Computed values

r2SCAN with HSE06 band edges predicts that the Rh_Y defect in YAG (Al5Y3O12) (in the growth that favours it most, with chemical potentials relative to the elements of -0.69 eV for Rh and -8.43 eV for Y) (remark: not checked against measurements) has a formation energy with Fermi level at valence band top (charge +2) of -0.78 eV, a formation energy with Fermi level at valence band top (charge +1) of 0.14 eV, a formation energy with Fermi level at valence band top (charge 0) of 2.18 eV, a formation energy with Fermi level at valence band top (charge -1) of 5.26 eV, a formation energy with Fermi level at valence band top (charge -2) of 9.95 eV and a formation energy with Fermi level in mid gap of 2.13 eV.
ωB97M-V/SMD//B3LYP-D4 predicts that the first intermediate in the aqueous oxidation of the In-As bond of In(OH)2(H2O)-AsH2 (a cluster model of InAs) by H2O2 with H3O⁺ (3 further explicit waters, etchant at 1 mol/L, its parts already together, multistep oxidation; at this point: with the bond whole and no new group other than water on the metal after the oxidant has split) has a In-As Wiberg bond order (bond to the leaving group) of 0.49 and an intrinsic atomic orbital charge on the leaving As of 0.76 e.
HSE06 gives a near-interfacial O_i defect in the SiO2-on-4H-SiC(11-20) structure (3.5 Å into the amorphous SiO2 from interface 1, bonded to 1 O + 1 Si at charge +1, bonded to 2 Si at charge -2) (remark: one site in one model; shallow levels aren't counted; its depth differs with its charge) a stable charge with the Fermi level at the VBM of 4H-SiC of 0.00 e and a stable charge with the Fermi level at the CBM of 4H-SiC of -2 e.
r2SCAN gives an H-decorated V_Si near the Si4O5N2/Si(001) interface (1.0 Å into the Si from interface 1) (remark: one site in one model; a nearby site is lower; a lower state of another sort isn't counted; the defect moves or rebonds away from this site; not checked against measurements) a binding energy (positive if bound) relative to a free H atom (charge -1 before and after) of 3.47 eV.